Simulation summary

SOGGA run on Ta₃Mo in Immm, neutral tantalum vacancy defect (Vac_Ta) (site 2 of 2), tantalum-rich, 36 atoms/cell (remark: doubtful: it includes the strain energy of another functional's geometry) finished: formation energy E_f = 3.95 eV
rMS-RPBEl run on HfZr₁₂Al₃ in P4/mmm, neutral zirconium vacancy defect (Vac_Zr) (site 1 of 5), 32-atom host supercell, chemical potentials taken from the elemental phases (remark: doubtful: it includes the strain energy of another functional's geometry) finished: formation energy E_f = 2.50 eV
r²SCAN+rVV10 run on YScCSe in R3m, (112̄0)-oriented surface, d_slab = 5.4 Å finished: computed minimum direct band gap = 0.817 eV
DFT (r2SCAN) run on SrScP, (100) film, about 10 Å thick (on the ordered crystal's own axes), with Y for the outermost Sc finished: workfunction = 2.92 eV
SevenNet-l3i5 (machine-learned potential) run on Ti₃Nb in Amm2, (010)-oriented surface, d_slab = 9.5 Å (remark: doubtful) finished: specific surface energy = 1.50 J/m2
SG4 run on SrAg₂AlSe₄ in I222, (001)-oriented surface, d_slab = 3.9 Å finished: density of states within about 0.2 eV of the Fermi energy = 0.704 states/eV per atom
hybrid DFT (HSE06) run on BaCuBi in P6₃/mmc, tin-on-bismuth substitution (Sn_Bi), substitution level 1/8 finished: ΔE_sub = 0.87 eV
DFT (r2SCAN) run on Ru₃CoAl₄ in Fmmm finished: length of lattice vector a = 5.880 angstrom, b-axis length = 5.884 angstrom, c-axis lattice parameter = 11.85 angstrom, D_calc = 7.614 g cm⁻³, ⟨d_NN⟩ = 2.543 angstrom, mean Co–neighbor distance (8 nearest neighbors) = 2.535 angstrom
DFT-LDA run on Ru₅Rh in C2/m finished: density of states within about 0.4 eV of the Fermi energy = 0.890 states/eV per atom
SevenNet-0 (machine-learned potential) run on MgCd₃SeTe₃ in P3m1 finished: single-crystal elastic constant C44 = 9.53 GPa, Poisson's ratio (Hill) = 0.372, longitudinal wave speed c_L in a polycrystal = 3.172 km s⁻¹, transverse wave speed c_T in a polycrystalline solid = 1.431 km s⁻¹, elastic Debye temperature θ_D = 147.9 K
DFT (PBEsol) run on RuCo₂Ni₂ in C2/m, (100)-oriented surface, d_slab = 3.6 Å finished: ⟨d_NN⟩ = 2.376 angstrom, slab thickness d between the centres of the outermost atoms = 2.661 angstrom, minimum interatomic distance = 2.345 angstrom
hybrid DFT (HSE06) run on Y₄ScAu₅ in P4/mmm finished: computed band gap = 0.00 eV
DFT (r2SCAN) run on ScPdIn2 in C2/m, (110) surface, 6.7 Å film finished: specific surface energy = 1.09 J/m2
hybrid DFT (HSE06) run on Au₂GeSb in R3̄m, (112̄0)-oriented surface, d_slab = 4.0 Å (remark: doubtful: it includes the strain energy of another functional's geometry) finished: specific surface energy = 0.56 J/m2
DFT (PBEsol) run on PtCoNi₆ in Pmm2 finished: total magnetic moment per atom = 0.75 μ_B/atom
DFT (PBEsol) run on Y₂Cr₂C₃ in C2/m, nitrogen-on-carbon substitution (N_C) (3-fold site), substitution level 1/12 finished: ΔE_sub = -1.70 eV
DFT (r2SCAN) run on WRh in Pmma finished: density of states within about 0.2 eV of the Fermi energy = 0.703 states/eV per atom, mean Fermi speed = 5.413 10⁵ m/s
r²SCAN+SOC run on W₂Ga₂Al₇ in C2/m, (010)-oriented surface, d_slab = 12.2 Å finished: computed band gap = 0.00 eV
rVV10 run on SbTe₅ in P2/m, neutral tellurium vacancy defect (Vac_Te) (next to 6 Te), supercell of 48 atoms finished: density of states within about 0.4 eV of the Fermi energy = 0.477 states/eV per atom
HSEsol run on hexagonal WC in P-6m2, Mn substituting for W, 1 in 18 finished: density of states within about 0.4 eV of the Fermi energy = 0.093 states/eV per atom
rev-vdW-DF2 run on AgCu2 in P-3m1 finished: density of states within about 0.2 eV of the Fermi energy = 0.292 states/eV per atom, mean Fermi speed = 11.23 10⁵ m/s
HISS+SOC run on MgHg₂SeTe₂ in Cm, (010)-oriented surface, d_slab = 9.0 Å finished: computed band gap = 2.05 eV
MACE-MPA-0 (machine-learned potential) run on In₂B₂As₃Sb in Cm, (010)-oriented surface, d_slab = 5.6 Å finished: specific surface energy = 0.27 J/m2
hybrid DFT (HSE06) run on Mo₆Ni₇ in R3̄m, (101̄1)-oriented surface, d_slab = 8.0 Å finished: density of states within about 0.2 eV of the Fermi energy = 0.733 states/eV per atom